Calculated properties

Calculations on MoO2Cl2 adsorbed on a full inhibitor layer of butanethiol (bound by BuSH → C4H9S* + ½ H2; 5.6 per nm²) on clean Cu(110) surface (1.08 nm² supercell) with optB88-vdW//r2SCAN+rVV10 (remark: not checked against measurements) yield an E_ads of the molecule (negative = bound) of -0.50 eV.

With optB88-vdW//r2SCAN+rVV10, we obtain for tricarbonyl(trimethylenemethane)ruthenium adsorbed on a full inhibitor layer of phenol (bound by phenol + OH* → C6H5O* + H2O; 4.1 per nm²), less one molecule per cell, on a-SiO2 slab with 4.1 surface OH per nm² (1.45 nm² supercell) (remark: not checked against measurements; one patch of a glass that a learned potential made; the slab has a lower form) an E_ads of the molecule (negative = bound) of -0.81 eV.

With HSE06-D3(BJ)//r2SCAN+rVV10, we obtain for tetrakis(dimethylamido)hafnium adsorbed on a full inhibitor layer of 1-octanethiol (bound by OctSH + OH* → C8H17S* + H2O; 4.2 per nm²) on a-HfO2 slab with 6.7 surface OH per nm² (1.19 nm² supercell) (remark: not checked against measurements; one patch of a glass that a learned potential made) an E_ads of the molecule (negative = bound) of -0.65 eV.

With optB88-vdW//r2SCAN+rVV10, we obtain for MoCl5 adsorbed on a full inhibitor layer of octylphosphonic acid (bound by OctPO3H2 → PC8H18O3* + ½ H2; 5.4 per nm²), less one molecule per cell, on clean W(110) surface (1.48 nm² supercell) (remark: not checked against measurements; includes a rearrangement of the surface; the adsorbed precursor is ionized, so this holds only at about one per cell; the reference layer relaxed to a lower form) an E_ads of the molecule (negative = bound) of -1.62 eV.